Calculated properties

With DFT (r2SCAN), we obtain for Sn substituting for Bi in Rb2KAu3Bi2 (R-3m) (1 in 8) an a-axis lattice constant of 6.522 angstrom, a cell length c of 22.33 angstrom, a ⟨dNN⟩ (dopant site, 3-fold coordination) of 2.650 angstrom and an atomic volume change ΔΩ/Ω0 of 0.686 %.
With HISS, we obtain for Ta_Nb in NbW6Mo (P4/mmm) (substituted fraction x = 1/4) a density of states N(E) averaged over approximately EF ± 0.4 eV of 0.268 states/eV per atom.
Calculations on neutral Ni_Cu in Ru2NiCuAl2 (P4mm) (relative to the pure elements, supercell of 24 atoms) with rVV10 (remark: doubtful: it includes the strain energy of another functional's geometry) yield a defect formation enthalpy ΔHf of -0.2 eV.
Calculations on a (100)-oriented Fe2TlSe2 surface (I4/mmm) (3.6 Å thin film) with TM (remark: doubtful: it includes the strain energy of another functional's geometry) yield a surface energy σ of 0.8 J m⁻².
Calculations on a (100)-oriented MoFePtNi surface (I-4m2) (3.6 Å thin film) with DFT-PBEsol yield a WF of 4.9 eV.
Calculations on a (11-20)-oriented Sc3HfSn2C2 surface (P3m1) (6.7 Å thin film) with hybrid DFT (HSE06) yield a density of states N(E) averaged over approximately EF ± 0.2 eV of 0.354 states/eV per atom.
Calculations on Mo2NbVSe8 (Pmm2) with r2SCAN+D3(BJ) yield a density of states N(E) averaged over approximately EF ± 0.4 eV of 0.401 states/eV per atom, a spin polarization around the Fermi energy of -20.86 %, a shear modulus (VRH average) of 30.06 GPa, a Hill-averaged Young's modulus of 74.71 GPa, a highest spin magnetic moment among all atomic sites of 0.906 μ_B and an enthalpy of mixing ΔH_mix from the Pmma end members MoVSe4 and MoNbSe4 of -2.510 meV per atom.
With PET-OMAD-S (machine-learned potential), we obtain for neutral Mo_Ta (next to 1 Mo, 3 Ta and 4 W) in Ta3W4Mo2 (P-3m1) (relative to the pure elements, supercell of 36 atoms) a defect formation enthalpy ΔHf of -0.1 eV.
Calculations on Sb_Si (site 1 of 2) in MoSi7C8 (I-4m2) (substituted fraction x = 1/14) with TM (remark: doubtful: it includes the strain energy of another functional's geometry) yield a substitution energy E_sub of 3.6 eV.
Calculations on neutral v_Al in V4AuAlC2 (P-6m2) (relative to the pure elements, supercell of 32 atoms) with hybrid DFT (HSE06) (remark: doubtful: it includes the strain energy of another functional's geometry) yield a defect formation enthalpy ΔHf of 3.2 eV.
With hybrid DFT (HSE06), we obtain for neutral He_i in Ta4NbMo3 (Pmmm) (relative to the pure elements, supercell of 32 atoms) (remark: doubtful: it includes the strain energy of another functional's geometry) a defect formation enthalpy ΔHf of 3.6 eV.
With DFT (r2SCAN), we obtain for δ-manganese orthogermanate (remark: not the ground state) a V/N of 10 Å³ per atom.
Calculations on beta-germanium(IV) nitride (P63/m) with PET-OMat-S (machine-learned potential) yield a heat of formation of -0.1 eV/atom. Experimentally, Ge3N4 (phase not stated) has a formation enthalpy of -15.1 kcal/mol (298 K).
With DFT-PBEsol, we obtain for the (110) surface of Pt4Ni (I4/m) (4.3 Å film) a WF of 5.7 eV.
Calculations on Hf8Si (I4/mmm) with DFT-PBEsol yield a bulk modulus of 118 GPa.
Calculations on neutral H_i in Zr4SnC2Sb (P-6m2) (relative to the pure elements, supercell of 32 atoms) with r2SCAN+SOC yield a defect formation enthalpy ΔHf of 0.4 eV.
With DFT-PBEsol, we obtain for Co substituting for V in VNbO4 (Pmma) (1 in 4) (remark: doubtful) a substitution energy E_sub of 3.0 eV.
Calculations on the (100) surface of RbO4Br (Pnma) (4.7 Å film) with MGGAC yield an electron affinity of 2.7 eV.
Calculations on a (100)-oriented SrRhGa surface (P4/nmm) (17.4 Å thin film) with DFT-PBEsol yield a surface energy σ of 1.1 J m⁻².
Calculations on TiV2C (Cmcm) with DFT-PBEsol yield a heat of formation of -0.4 eV/atom.
With DFT-PBEsol, we obtain for the (001) surface of NbNi4 (Imma) (18.3 Å film) a density of states N(E) averaged over approximately EF ± 0.2 eV of 0.682 states/eV per atom.
With r2SCAN+rVV10, we obtain for a two-dimensional structure of ScSbS3 (P21/m) (2 monolayers) an average electron effective mass of 0.55 mₑ.
With hybrid DFT (HSE06), we obtain for the (010) surface of Y2Cr2C3 (C2/m) (8.4 Å film) (remark: doubtful: it includes the strain energy of another functional's geometry) a surface energy σ of 2.0 J m⁻².
With WC, we obtain for Y5N (R-3m) a density of states N(E) averaged over approximately EF ± 0.2 eV of 1.019 states/eV per atom.